Calculated properties

crystal; symmetry; case; method; result; measured
orthorhombic Mo2PtNi; Pmm2, No. 25; -; HSE06 hybrid DFT; cell volume per atom 13.9 A^3/atom; -
wurtzite ZnS; P63mc; +0.75% shear strain between [0001] and [1-100]; DFT (PBEsol); "lowest zone-centre optic mode frequency (negative when imaginary) 69.09 cm-1; direction-averaged optical dielectric constant 6.022; directionally averaged long-wavelength refractive index 2.454"; unstrained ZnS (phase not stated): electronic permittivity = 5.105, refractive index = 2.4 (approximate)
W2MoAl; Ama2; -; HSE12+SOC; computed E_g 0.00 eV; -
Ti2Ru3Al; P4/mmm; -; HSE06 hybrid DFT; cell volume per atom 13.9 A^3/atom; -
monoclinic PbBr3; C2/m, No. 12; +2.25% shear strain between [100] and [010]; DSH+SOC; computed E_g 3.22 eV; -
tetragonal La2Zn2AsSbO2; P4mm, No. 99; -; DFT (PBEsol); "G_VRH 35.62 GPa; modulus of elasticity (Hill average) 91.51 GPa; elastic constant C11 159.5 GPa; elastic constant C12 38.45 GPa; elastic constant C13 44.49 GPa; elastic constant C33 86.75 GPa"; -
Si2CN4; Aea2; +1.2% uniaxial strain along [100]; PET-MAD-S 1.6 (machine-learned potential); "E_strained − E_unstrained 0.820 meV atom⁻¹; tension-positive uniaxial stress 1.592 GPa"; -
monoclinic Sr6Te4SSe; C2/m, No. 12; -; RS-DDH; computed E_g 2.88 eV; -